First-principles data

[HSE06 hybrid DFT] Al2SbAs (P-4m2), Y_Al, alloy with an ordered atomic arrangement: Y–As nearest-neighbour bond length for charge 0 = 2.75 Å, Δr(Y) from the lattice site, q = 0 = 0.28 Å
[ωB97M-V//ωB97X-D3(BJ)] the gas-phase protolysis Rh(NH2)F5 + NH3 → Rh(NH2)2F4 + HF (remark: this method missed its lab check on activation energies; spin-contaminated): enthalpy of activation at 298 K relative to the separated reactants on the quartet path = -31.4 kJ mol⁻¹
[LC-ωPBE-D3(BJ)/SMD//B3LYP-D4] reaction HF + Ga(OH)2(OGaCl2(H2O))(H2O) → GaFCl2(H2O) + Ga(OH)3(H2O) in water, in pure water, 1 M undissociated molecules, continuum solvation only (remark: checked against only a few measurements; the continuum hydrates HF too weakly): Gibbs free energy change for the reaction at 25 °C = 8.0 kJ mol⁻¹
[r2SCAN meta-GGA] amorphous In-Ga-O with In:Ga = 2:1, O atom (bonded to 1 In and 2 Ga; 3.98 Å from the defect) at interstitial H (charge -1; as H on metal; nearest metals Ga at 1.6 Å, In at 2.1 Å, Ga at 3.0 Å, Ga at 3.1 Å and Ga at 3.4 Å) (remark: not checked against measurements; a learned potential made the glass; usually not the lowest form at this charge; without the cell's charged background, about 0.2 eV higher per unit of positive charge; with the core hole its sign may differ): initial-state O 1s core-level shift (CLS) from the mean O binding energy in the defect-free film = 0.13 eV, ΔE_B(O 1s, initial state) with respect to the same site in the defect-free cell = 0.02 eV
[RPBE on r2SCAN geometries] Zn on Nb's site in amorphous NbN, mean over sites (remark: not checked against measurements; a learned potential made the glass): E_sub with μ_Zn and μ_Nb set to the bulk elements = 2.20 eV
[DD-PBE0 on HSE06 geometries] zircon-type hafnium silicate, nearest-neighbor B_Si–B_Si pair, charge -1, spin 1/2, about C1 symmetry, nucleus: O with 1 B at 1.63 Å and 2 Hf at 2.31 to 2.32 Å, with the most spin (remark: this charge is never the stable one): ¹⁷O Fermi contact term = -56.1 MHz, ¹⁷O anisotropic HFCC A_aniso (A∥ = A_iso + 2A_aniso) = -129 MHz, eQV_zz/h at the ¹⁷O nucleus = -13.6 MHz, net spin within the atom's Voronoi cell = 0.864 electrons
[r2SCAN meta-GGA] ruthenium dioxide (P42/mnm), C_i diffusion, C in 2-fold O coordination at the rate-determining saddle point for three-dimensional diffusion (remark: run without spin, though r2SCAN would give the crystal moments): closest C-O contact = 1.29 Å, C offset from the nearest ideal Ru position = 1.40 Å, jump length of C = 1.05 Å
[r2SCAN-D4//ωB97X-D3(BJ)] gas-phase dissociative electron attachment e⁻ + CrO2H(NMe2) → CrO2H⁻ + NMe2 (remark: not checked against measurements; the double hybrid and the other functionals disagree): thermochemical onset at 0 K = 0.66 eV
[HSE06 ΔSCF on r2SCAN+rVV10 geometries] (101) surface of α-cristobalite SiO2 with a single-silanol density of 4.9 nm⁻², Cl atom (in C6H18ClGaSbSi2; bonded to Ga; accepting an H bond from O) of the adsorbed product of the step O-GaCl2* + Sb(SiMe3)3 → O-GaCl(Sb(SiMe3)2)* + SiMe3Cl (earlier: GaCl3 monomer binds at O-H and loses Cl as HCl), surface coverage 0.61 nm⁻² (remark: its lab check passed, but had no case like this; the product may have lower forms; less sure, as electrons probably drifted into a level that the hole pulls down): Cl 2p3/2 BE (vs. E_vac of the adsorbate-free surface, one-point calibration to experiment) = 204.52 eV
[r2SCAN on r2SCAN+rVV10 geometries] (111)-oriented bixbyite In2O3 with a bare surface, N atom (bonded to 2 C and Si, and to In of the surface; one of 2 alike) of intact adsorbed SiMe2(NMe2)2, surface coverage 0.56 nm⁻²: ground-state Bader charge of N = -1.47 e, Bader atomic charge q(N) in the core-hole final state, hole charge counted = -1.30 e, Bader electron gain ΔN of the adsorbate in response to core ionization (overestimates the transferred charge) = 0.19, full span of initial-state N 1s XPS shifts within the set of like atoms (highest − lowest) = 0.07 eV
[r2SCAN ΔSCF on HSE06 geometries] amorphous Al2O3 film on bixbyite-phase In2O3(001), O atom (bonded to 1 Hf at 2.07 Å and 3 In at 2.15 to 2.41 Å; bonded to the added Hf; 2.4 Å into the bixbyite In2O3 from the interface) at Hf on In's site with added H (charge +2; 3.6 Å into the bixbyite In2O3 from the interface) in a stack (remark: atoms' shifts narrowly missed their lab check; one small model of the interface): O 1s BE shift vs. the same atom without the defect = 0.91 eV
[harmonic transition-state theory on optB88-vdW//rev-vdW-DF2] reaction HCHO* → HCO* + H* on Ru(0001) precovered with 1.3 DMPD per nm², 1.59 nm² cell, dmpd: 2,4-dimethylpentadienyl (remark: the same calculation in rev-vdW-DF2 missed its lab check on clean surfaces' barriers; any barrier to entering the layer is left out): log10(s_r) at 300 °C, with s_r the reactive sticking coefficient without blocking by the layer = 0.0